GaInO4Zn (space group #10), Re on the Ga site, Ga and Zn ordered in rows, charge +2, spin 1, about Cs symmetry, nucleus: O with 1 Re at 1.86 Å, 1 Ga at 1.99 Å and 1 Zn at 2.11 Å, 1.86 Å from the atom with the most spin, mean of 2 alike; HSE06; spin-up minus spin-down p occupation in the atom's PAW sphere 0.060 electrons
alpha-Al2O3 (space group #167), Nb on the Al site, charge +1, spin 1/2, about C1 symmetry, nucleus: O with 3 Al at 1.84 to 2.01 Å and 1 Nb at 1.99 Å, 1.99 Å from the atom with the most spin; r2SCAN on HSE06 geometries (remark: in a test radical the isotropic part was over 25% off the all-electron value); ¹⁷O isotropic hyperfine coupling constant -6.60 MHz; anisotropic ¹⁷O hyperfine coupling constant b (A∥ = a + 2b) -7.46 MHz
dried amorphous SiO2, with strained, exposed Si and 1.4 free OH per nm², band of the rock of CH3 bonded to Si (the 3rd highest in wavenumber of 3 such; one mode per cell) at the reacting site after the step O-H* + SiMe3(NMe2) → O-SiMe3* + HNMe2, 1.5 nm² cell; rev-vdW-DF2 (remark: such values missed their lab check in r2SCAN+rVV10; one small patch, and a learned potential made the glass; the product may have lower forms); harmonic normal-mode frequency 662 cm⁻¹
NTa (space group #189), interstitial C diffusion, equilibrium configuration C replacing N (host N ejected), highest transition state on the [001] path, 1-fold N coordination, N sublattice displaced off ideal sites; r2SCAN; lowest of the three local vibrational mode energies of C (host atoms fixed) 76 meV; intermediate ħω of the three localized C modes in a rigid host lattice 84 meV; highest vibrational mode energy ħω of C (host atoms fixed) 129 meV
interstitial carbon near the interface of nitridated SiO2 on 4H-polytype SiC(11-20), 0.9 Å into the 4H-SiC from interface 2, bonded to 1 O at charge +2, bonded to 1 N + 3 Si at charge -2; TASK (remark: one site in one model; the same calculation in HSE06 missed its lab check); defect level (+1/0) above EV of 4H-SiC 0.82 eV; defect level (0/-1) above EV of 4H-SiC 2.53 eV
gas-phase protolysis Cu(dmap)2 + HCOOH → Cu(HCOO)(dmap) + Hdmap, Hdmap: 1-dimethylamino-2-propanol, dmap: 1-dimethylamino-2-propoxide; ωB97M-V//ωB97X-D3(BJ) (remark: this method missed its lab check on transition metals' reaction enthalpies); reaction enthalpy ΔHr (298 K) 11.2 kJ mol⁻¹; reaction Gibbs energy ΔrG at 100 °C and 1 bar -4.4 kJ mol⁻¹; reaction Gibbs energy ΔrG at 200 °C and 1 bar -8.5 kJ mol⁻¹; reaction Gibbs energy ΔrG at 300 °C and 1 bar -12.6 kJ mol⁻¹; reaction Gibbs energy ΔrG at 400 °C and 1 bar -16.7 kJ mol⁻¹
the reaction Si2H6* → SiH3SiH2* + H* on Si-terminated tetragonal MoSi2(112) precovered with 4.8 Cl per nm², 1.24 nm² cell; harmonic transition-state theory on optB88-vdW//rev-vdW-DF2 (remark: the same calculation in rev-vdW-DF2 missed its lab check on clean surfaces' barriers; the surface itself rearranges; the layer rearranges into a higher form than its reference, and a lower one may exist; any barrier to entering the layer is left out; only an estimate, as no saddle converged); log10 of the reactive sticking coefficient at 300 °C, neglecting site blocking by the layer -4.7
clean Al(111), band of the Al-Cl stretch of Cl bonded to Al (one mode per cell) at the reacting site after the step MoCl5 → MoCl4* + Cl*, 1.1 nm² per periodic cell; r2SCAN+rVV10 (remark: not checked against measurements; the product may have lower forms); IR intensity per cell with the field normal to the surface 12 km/mol